Calculated properties

Ni3Fe (space group No. 129) was studied in PET-OMat-S (machine-learned potential), where its formation energy from the elements equals -0.01 eV per atom.
CaPd4Ge2 (space group No. 136) was studied in r2SCAN, where its formation energy from the elements equals -0.68 eV per atom.
tetragonal CaTiO3 perovskite was studied in HSE06, where its formation energy from the elements equals -3.31 eV per atom. As measured, CaTiO3 (Pnma) has a formation enthalpy of -1660.6 kJ/mol (298 K).
PbCdBr2I2 (space group No. 12) was studied in r2SCAN+D3(BJ), where its formation energy from the elements equals -1.09 eV per atom.
Within PET-MAD-S 1.6 (machine-learned potential), NaAcPo2 (space group No. 166) is found to have a formation energy from the elements of -1.40 eV per atom.
Zn2In2S5 (space group No. 160) was studied in vdW-DF-cx, where its formation energy from the elements equals -0.69 eV per atom.
Cr3Ni3C2N2 (space group No. 8) was studied in SevenNet-0 (machine-learned potential), where its formation energy from the elements equals -0.12 eV per atom.
Y2ScAu (space group No. 44) was studied in r2SCAN, where its formation energy from the elements equals -0.48 eV per atom.
Ti3Nb3Ge4 (space group No. 38) was studied in PET-OMat-S (machine-learned potential), where its formation energy from the elements equals -0.59 eV per atom.
BaCuSbTe3 (space group No. 11) was studied in HSE06 (remark: doubtful: it includes the strain energy of another functional's geometry), where its formation energy from the elements equals -0.76 eV per atom.
Hf4Ir3RhAs4 (space group P-43m) was studied in LDA, where its formation energy from the elements equals -0.91 eV per atom.
In2Ga4Te3S3 (space group Cm) was studied in rVV10, where its formation energy from the elements equals -0.46 eV per atom.
Within PBEsol, BaSrLa2V2O8 (space group No. 38) is found to have a formation energy from the elements of -2.93 eV per atom.
Ti2FeAl3 (space group No. 194) was studied in r2SCAN (remark: doubtful: it includes the strain energy of another functional's geometry), where its formation energy from the elements equals -0.36 eV per atom.
Within optB88-vdW, In2Ga4Te3SSe2 (space group No. 8) (remark: doubtful: it includes the strain energy of another functional's geometry) is found to have a formation energy from the elements of -0.45 eV per atom.
Sr3Ca3Zn4Ga2 (space group No. 156) was studied in r2SCAN, where its formation energy from the elements equals -0.28 eV per atom.